DFT results

An O atom (bonded to 4 In at 2.10 to 2.23 Å) in non-crystalline In2O3 (defect-free, melt-quenched sample 3) was studied in LAK on r2SCAN geometries (remark: such values missed their lab check; a learned potential made the glass), where its ¹⁷O QCC (C_Q) equals 2.41 MHz. A Mn atom occupying a Ga lattice site (Mn_Ga) in ZnGaInO4 [#10] (ordered cation arrangement, net magnetization 4 μB (q = 0), 5 μB (q = -1)) was studied in r²SCAN (remark: one charge would lose its carrier to a band; from an extrapolated curve; such values missed their lab check), where its relaxation energy in charge state -1, from the equilibrium geometry of charge state 0 equals 0.91 eV and its electron–phonon coupling strength (Huang–Rhys factor) in charge state -1, from the geometry of charge state 0 equals 23. Within GGA-PBEsol, HfO2 (Pca2₁) doped with Ce at 3.12% of the cation sublattice (stress-free cell, one SQS of composition Hf31CeO64, uniform +P to -P reversal, polar ↔ spacer layers) (remark: not checked against measurements; another path to the same state is lower) is found to have a ferroelectric switching energy barrier of 86.0 meV per formula unit. Within HSE06 on r2SCAN geometries, an O atom (bonded to 1 In and 2 Ga; 3.15 Å from the defect) at interstitial H (charge +1; as a hydroxyl; nearest metals In at 2.4 Å, Ga at 2.5 Å, In at 2.6 Å, Ga at 3.0 Å and Ga at 3.4 Å) in a-In-Ga-O (cation ratio In:Ga = 1:5) (remark: such values missed their lab check; a learned potential made the glass) is found to have a ¹⁷O QCC (C_Q) of -4.08 MHz. the reaction SiHI2* → SiI2* + H* on Si-terminated tetragonal MoSi2(112) was studied in harmonic transition-state theory on optB88-vdW//rev-vdW-DF2 (remark: the same calculation in rev-vdW-DF2 missed its lab check on barriers; a pose with a barely broken bond is lower), where its 300 °C reverse rate constant per site at unit coverages, log10(k/s⁻¹) equals 5.3. The etch step (*Si)(*SiF)SiF2 + HF(g) → (*Si)SiF3 + *SiHF (HF breaking the Si-Si chain bond; once the site has reacted with 1 F2) on F/Si(110) at a coverage of one F on every top-layer Si atom (cell area 1.25 nm²) was studied in transition-state theory on HSE06-D3(BJ)//r2SCAN+rVV10 (remark: r2SCAN+rVV10 missed its lab check on barriers), where its decadic logarithm of the barrier-crossing frequency per vacant site in s⁻¹ from the gas at 1 Torr and 25 °C equals -21.1, its decadic logarithm of the barrier-crossing frequency per vacant site in s⁻¹ from the gas at 1 Torr and 250 °C equals -11.0, its decadic logarithm of the barrier-crossing frequency per vacant site in s⁻¹ from the gas at 1 Torr and 600 °C equals -5.5, its common logarithm of the rate coefficient in s⁻¹ for crossing the barrier from the adsorbed state at 25 °C equals -14.6 and its common logarithm of the rate coefficient in s⁻¹ for crossing the barrier from the adsorbed state at 250 °C equals -3.3. Within B2GP-PLYP-D3(BJ)//ωB97X-D3(BJ), the gas-phase dissociation ZnH(CF3) → Zn(CF3) + H (remark: not checked against measurements) is found to have a dissociation energy at 0 K of 3.26 eV. The reaction AlMe3 → AlMe2* + Me* (AlMe3 = trimethylaluminium) on pristine Cu(111) (surface cell area 0.88 nm²) was studied in optB88-vdW//r2SCAN+rVV10 (remark: r2SCAN+rVV10 missed its lab check on barriers; a lower path may exist), where its barrier height measured from the adsorbed state equals 0.21 eV and its apparent activation energy relative to the separated reactants equals -0.55 eV. Within RPBE//rev-vdW-DF2, loss of one H atom from adsorbed SiHCl3 to the surface, forming SiCl3* and H*, on Si-terminated NiSi2(111) (remark: the reactant is unbound in this method, so this means little) is found to have an E_TS − E_IS, with the adsorbed reactant as initial state of 0.66 eV. N_O in amorphous Ga-Zn oxide (Ga:Zn = 1:1) (site: O, original bonds: O–Ga 1.88 Å, O–Ga 1.88 Å, O–Ga 1.97 Å) was studied in DD-PBE0 (remark: a learned potential made the glass; not checked against measurements, and a related check on crystals missed; a single hole may be bound too weakly; one site in one model), where its correlation energy U equals 0.44 eV. Within non-spin-polarized r2SCAN+rVV10//rev-vdW-DF2 in VASP, cleavage of adsorbed SiH3F into adsorbed SiH2F and H on NbSi2(10-12) (remark: the same calculation in rev-vdW-DF2 missed its lab check; these minima needn't be the lowest) is found to have a forward barrier height from the neighboring reactant-side minimum to the saddle point of 0.064 eV and an intrinsic reverse barrier from the local minimum adjoining the transition state on the product side of 0.315 eV. Within HSE06, substitutional Fe (Fe_Ge) in alpha-Ge (total magnetic moment 5 μB for q = -1 and 4 μB for q = -2) (remark: such values missed their lab check) is found to have a relaxation energy in charge state -1, from the equilibrium geometry of charge state -2 of 0.04 eV, an electron–phonon coupling strength (Huang–Rhys factor) in charge state -1, from the geometry of charge state -2 of 1.9, an effective phonon frequency ħΩ for charge state -1 in the -1/-2 configuration coordinate diagram of 19 meV, a relaxation energy in charge state -2, from the equilibrium geometry of charge state -1 of 0.04 eV, an electron–phonon coupling strength (Huang–Rhys factor) in charge state -2, from the geometry of charge state -1 of 1.9 and an effective phonon frequency ħΩ for charge state -2 in the -1/-2 configuration coordinate diagram of 19 meV. Within GGA-PBEsol, Zn-Mo co-doped wurtzite AlN with 12.5% Zn and 4.17% Mo on the cation sites (zero external stress, random alloy modelled by one Al40Zn6Mo2N48 SQS) (remark: the gap is narrow, which makes responses unsure) is found to have an open-circuit longitudinal sound velocity along the c axis of 9.28 km/s. PH* + * → H* + P* on Al-terminated θ-CuAl2(001), with * a surface site was studied in optB88-vdW//rev-vdW-DF2 (remark: the same calculation in rev-vdW-DF2 missed its lab check), where its E_TS − E_IS, with the adsorbed reactant as initial state equals 0.33 eV. The reaction O-H* + GaMe3 → O-GaMe2* + CH4 (first ligand exchange) on amorphous SiO2 with 4.1 OH per nm² (1.45 nm² cell) was studied in rev-vdW-DF2//r2SCAN+rVV10 (remark: r2SCAN+rVV10 missed its lab check on barriers; one patch of a glass that a learned potential made), where its intrinsic activation energy (adsorbed state to transition state) equals 0.28 eV, its energy of the transition state with respect to the infinitely separated reactants equals -0.38 eV, its reverse energy barrier from the product state before desorption equals 1.32 eV and its overall activation energy (maximum energy increase from any state to any later state, including desorption) equals 0.28 eV. C2H5OH adsorbed on bare Ti(0001) (not dissociated, surface concentration 0.84E14 cm-2) was studied in r2SCAN+rVV10 (remark: the slab's magnetism is unchecked; the slab's magnetism is probably much exaggerated; at best metastable, as a reacted form is lower in r2SCAN+rVV10), where its shortest adsorbate–surface O–Ti distance equals 2.30 Å, its largest change in carbon-oxygen bond length on adsorption equals 0.052 Å and its largest change in oxygen-hydrogen bond length on adsorption equals 0.016 Å.